DFT results

Pb4CdSe2Te3 [R3m, rhombohedral] was studied in GFN1-xTB (tight binding), where its lowest optical phonon at the zone centre (negative if imaginary) equals 40.30 cm⁻¹.
Within DFT (PBEsol), PbHfO3 [R-3, rhombohedral] (remark: doubtful) is found to have a mean lattice thermal conductivity at 300 K of 4.343 W/(m K), a lattice thermal conductivity across the c axis at 300 K of 6.046 W/(m K) and a mean lattice thermal conductivity at 300 K with a single isotope of each element of 4.348 W/(m K).
GaAlN2 [Cm] was studied in r²SCANh, where its calculated smallest direct gap equals 4.186 eV.
Within rVV10, InAlO3 [C2/m, monoclinic] is found to have a volume of 12 Å³ per atom.